Calculated properties

formula; space group; system; theory; remark; result
Zr4O4TeS3; I4mm; -; r2SCAN+D3(BJ); doubtful; mean electron effective mass 0.43 electron masses
ZnMn2TiO6; R3; +1.5% biaxial strain in (0001), no Poisson relaxation; DFT-PBEsol; -; calculated band gap 0.58 eV
Cu2CdSe4; I41/a; -; vdW-DF-cx; -; formation energy -0.07 eV per atom
RbHgCO3F; P-6m2; -; SevenNet-0 (machine-learned potential); -; formation energy -1.48 eV per atom
Cu2CoGaSe4; Fmm2; ferromagnetic alignment; DFT-HSE06; -; largest spin moment on one atom 2.354 μB
Pb2Sn4Se5Te; P3m1; -; DFT-HSE06; -; calculated smallest direct gap 0.376 eV
Sc2H2FBr3; P3m1; -; HSE06+BSE; -; "binding energy of the lowest direct exciton 0.715 eV; energy of the lowest bright exciton 3.373 eV; refractive index at 589 nm with excitons 2.432"
Sn3As4; P-43m; under an applied pressure of 3 GPa; WC; -; mean electron effective mass 0.24 electron masses
ScPt2Zn2; P4/mmm; -; MACE-MPA-0 (machine-learned potential); -; formation energy -0.70 eV per atom
Y2TiN3; Cmmm; -; r2SCAN+SOC; -; volume 13.0 Å³ per atom
LiH3O2; C2/m; +1.5% biaxial strain in the (001) plane; rev-vdW-DF2; doubtful; hole mass (harmonic mean over directions) 3.490 m_e
Ni6Ge2Si; P-62m; -; PET-OMat-S (machine-learned potential); -; "elastic constant C44 91.92 GPa; Poisson's ratio (Hill average) 0.378; longitudinal speed of sound in a polycrystal 4.858 km/s; transverse speed of sound in a polycrystal 2.156 km/s; elastic Debye temperature 318.7 K"